Simulation summary

Task: estimate the LDA result for In₈NiPd₃ in Pm3̄m.
Answer: mixing energy relative to PdIn₂ and NiIn₂ in the Fm3̄m structure 2.120 meV per atom